Simulation summary

| formula | symmetry | case | theory | remark | result |
|---|---|---|---|---|---|
| GeOZr3 | #63 | - | r2SCAN | - | ΔE_f -1.62 eV/atom |
| AgZn2InS4 | I-4 | (103) surface | r2SCAN+rVV10 | - | surface energy σ 0.71 J/m2 |
| RuScTcZr | #216 | - | PBEsol | - | V/N 16.5 Å³/atom |
| RhZn6 | #15 | (113) surface | r2SCAN+rVV10 | - | work function 4.53 eV |
| CuTe2Y | #156 | temperature: 300 | Boltzmann equation in r2SCAN | - | BTE-calculated mean phonon thermal conductivity κ_ph at room temperature using the r²SCAN functional 3.86 W/(m·K); lattice thermal conductivity along the least conductive direction at room temperature (r2SCAN) 3.10 W/(m·K); κ_L,max/κ_L,min (r2SCAN, 300 K) 1.37; mean fractional phonon linewidth ⟨Γ/ω⟩ at room temperature from r²SCAN 2.0 %; off-diagonal share of the lattice thermal conductivity at room temperature from r2SCAN Boltzmann transport 2.26 % |
| Co5La12Ru | #12 | - | r2SCAN | - | Fermi-surface variation of the superconducting energy gap Δ calculated with r2SCAN 19 %; ξ_0 (clean limit) 24.1 nm; r2SCAN London penetration depth λ_L in the clean limit 112 nm; λ_ep⟨(ħω)²⟩ with the r²SCAN functional 58 meV²; r2SCAN logarithmically averaged phonon energy ħω_log 3.9 meV |
| O4Rb2Zn3 | #15 | (221) surface | r2SCAN | - | surface energy σ 0.56 J/m2 |
| AgO2Pt | #10 | (10-2) surface | r2SCAN | - | work function 6.09 eV |
| KSb2Se4 | P-1 | - | r2SCAN+rVV10 | - | calculated bandgap 1.24 eV |
| Ag2BeSiTe4 | #82 | - | HSEsol | - | ion-clamped dielectric constant 8.40; frequency of the lowest Γ-point optical mode 35 cm-1; top of the phonon spectrum at Γ with the LO–TO correction applied 463 cm-1 |
| K2O12Te3V | #166 | (01-12) surface | r2SCAN | - | surface energy σ 0.76 J/m2 |
| cubic double perovskite barium magnesium tungstate | - | - | HSE06 | - | calculated smallest valence-to-conduction band separation at the same k-point 4.39 eV |
| Ge3Mg2O8 | #186 | - | r2SCAN | - | mass per unit volume 4.91 g/cc; formation energy with respect to competing phases 55 meV per atom; cohesive energy per atom 5.08 eV/atom |
| Bi2In2Sc5 | #64 | - | r2SCAN+rVV10, from the optical spectrum | - | plasma frequency ω_p of the free electrons 1.22 eV |
| GdMoO6Sr2 | #14 | - | r2SCAN+U | - | compression modulus 142 GPa |
| AuBi4Rh | #123 | - | r2SCAN+rVV10 | - | mean interband contribution to Im ε between 800 and 2500 nm 44.1; mean absorption cross section per unit volume of a small sphere in water at wavelengths from 700 to 1350 nm 4.93 μm² per μm³; mean absorption cross section per unit volume of a small sphere in water at wavelengths from 400 to 700 nm 13.1 μm² per μm³ |
| alpha-tetraphosphorus pentasulfide | - | - | r2SCAN | - | optical dielectric constant calculated with r2SCAN 4.95 |
| AgAlMg2Te4 | #82 | - | HSE06 | - | net magnetic moment μ 0.00 μB/atom |
| Ge2Na6S7 | #15 | - | HSE06 with spin-orbit coupling where it matters, at 300 K | - | density of states effective mass of holes calculated with the HSE06 hybrid functional 8.16 mₑ |
| AgO2Y | #194 | - | r2SCAN | - | BTE-calculated LTC along the a axis at room temperature using r2SCAN 14.86 W/(m·K); r2SCAN lattice thermal conductivity κ_L in the b direction at room temperature from the phonon Boltzmann equation 14.86 W/(m·K); c-axis lattice thermal conductivity at room temperature from the Boltzmann transport equation with r2SCAN 26.52 W/(m·K); phonon mean free path at which the normalized cumulative κ_L reaches 0.5 (BTE with r2SCAN, T = 300 K) 88.5 nm; directionally averaged lattice thermal conductivity κ_l at room temperature for a monoisotopic composition (Peierls–Boltzmann equation, r2SCAN) 18.94 W/(m·K); r2SCAN BTE 4ph share of heat-carrying phonon scattering at room temperature 18.5 % |
| CaCu3O12Sn4 | #204 | - | r2SCAN+U | - | average linear thermal expansivity at room temperature from a full QHA calculation with r2SCAN+U 6.3 ×10⁻⁶ K⁻¹; percentage of the positive CTE contribution offset by negative-Grüneisen modes at room temperature (r2SCAN+U) 0.00 % |
| F6Mg2Mn | #162 | - | r2SCAN+U | without scattering by spins | r2SCAN+U phonon thermal conductivity in the a direction at room temperature from Boltzmann transport theory 8.78 W/(m·K); lattice thermal conductivity along the b axis at room temperature (BTE, r2SCAN+U) 8.78 W/(m·K); κ_L along c at room temperature (r2SCAN+U, phonon BTE) 6.84 W/(m·K); largest eigenvalue of κ_lat (r2SCAN+U, phonon BTE, T = 300 K) 8.78 W/(m·K); orientation-averaged κ_ph at room temperature with all elements monoisotopic (Boltzmann transport, r2SCAN with a Hubbard U correction) 8.16 W/(m·K) |
| O3Rb2V | #63 | - | r2SCAN+U | - | mass per unit volume 4.39 g/cc; formation energy with respect to competing phases 20 meV per atom |
| Hf2NZn | #63 | - | the Boltzmann equation for a metal (on r2SCAN's electron-phonon coupling, with PBEsol's spin-orbit correction) | - | r2SCAN electron mean free path at room temperature, including any spin-orbit correction 3.6 nm; ρ_ph(300 K) from r2SCAN with any SOC correction 65.40 μΩ cm; 300 K resistivity of 8-nm-wide square nanowires from r2SCAN, corrected for spin-orbit interaction where applicable 50.2 μΩ cm; Drude relaxation time at room temperature (r2SCAN, with any spin-orbit correction) 6.6 fs; maximum-to-minimum directional resistivity ratio 2.26; smallest principal value of the phonon-limited resistivity tensor at room temperature 42.13 μΩ cm |